Calculated properties

Calculations on a surface O atom (bonded to 4 Hf; 2.7 Å below the adsorbate-free surface's top heavy atom) beside intact adsorbed MoF6 on bare (001) surface of monoclinic HfO2 (coverage 0.95 per nm²) with r2SCAN ΔSCF on r2SCAN+rVV10 geometries (remark: its lab check passed, but had no case like this; the surface is metastable, as it has a lower form; partly dissociated, with a bond stretched by over 18%; at best metastable, as a reacted form is lower; a bond of the surface opens) yield a binding energy Eb of the oxygen 1s level with respect to the vacuum level of the surface without adsorbates (calibrated to one measured line) of 536.09 eV, a ΔBE(O 1s) vs. the substrate peak of 0.04 eV, a ΔBE_initial(O 1s) vs. substrate peak of 0.05 eV and an O 1s core-level shift from the substrate line (final-state part only) of -0.01 eV.